1. B2F3I3 in P-6, at 1 GPa: HSE06+D3 theoretical min. direct gap 3.469 eV